DFT results

- GaNiV4 (space group Cmmm, no. 65): GGA-PBEsol (remark: without LO-TO splitting) highest zone-center phonon frequency 326 cm⁻¹
- FeRuLa2Si4 (space group Amm2, no. 38): WC density of states within about 0.2 eV of the Fermi level 0.566 states/eV per atom
- Pd3YBa2Sb4 (space group C222, no. 21), Sn_Sb center (site 2 of 3), substituted fraction x = 1/12: HSE03 density of states within about 0.4 eV of the Fermi level 0.339 states/eV per atom
- AgRhMg6 (space group I4/mmm, no. 139), neutral V_Ag center, 72-atom supercell: HSE06 hybrid DFT density of states within about 0.4 eV of the Fermi level 0.293 states/eV per atom
- Ti2AgLi3K4S8 (space group P1, no. 1): r2SCAN meta-GGA median energy of the optical transitions 5.252 eV, energy of mixing from K2Ag2TiS4 and K2Li2TiS4 in the P1 structure 2.371 meV/atom
- InBiAg2S4 (space group Pmn21, no. 31): r2SCAN meta-GGA theoretical widest gap near the Fermi level 1.408 eV, theoretical gap between filled and empty levels 1.408 eV
- Ga3Mo3B (space group Imm2, no. 44): optPBE-vdW (remark: doubtful: it includes the strain energy of another functional's geometry) energy of mixing from Mo3B4 and Mo3Ga4 in the Immm structure 239.6 meV/atom
- Ga2Zr2Hf(100) surface (space group P4/mbm, no. 127), 3.6 Å thick film: HSE06 hybrid DFT density of states within about 0.2 eV of the Fermi level 1.419 states/eV per atom
- monoclinic wolframite scandium orthoniobate, Ag_Nb center, substituted fraction x = 1/4: MACE-MPA-0 (machine-learned potential) substitution energy 12.00 eV
- ceria (ceric oxide), (111) face, 15.6 Å thick film: DFT-LDA (remark: doubtful: it includes the strain energy of another functional's geometry) surface energy 1.00 J/m² [measured: CeO2 (Fm-3m): mean surface energy 0.86 J/m² (surface enthalpy, hydrated surface, averaged over facets, calorimetry on nanoparticles)]
- BeGePAs (space group Cc, no. 9), neutral Be_Ge center, supercell size: 40 atoms, reference: pure elements: HSE06 hybrid DFT (remark: doubtful: it includes the strain energy of another functional's geometry) formation energy 1.66 eV
- half-Heusler RhHfAs: GGA-PBEsol (remark: without LO-TO splitting) highest zone-center phonon frequency 215 cm⁻¹